compound & symmetry & theory & remark & result \\
\hline
InAl3P2As2 & P-4m2 & PBE+D3(BJ) & - & mean atomic volume 22.7 A^3/atom \\
InAl & Fd-3m & PBEsol & without LO-TO splitting & highest-frequency Γ mode without LO–TO splitting 146 cm^-1 \\